Task: estimate the r²SCAN result for TmCuGe (P63/mmc).
Answer: ρλ along the worst axis 76.1 ×10⁻¹⁶ Ω m²

Q: What does r²SCAN give for BaCa₂In₄Mg (R3̄m)?
A: The ρλ along the worst axis is 59.5 ×10⁻¹⁶ Ω m².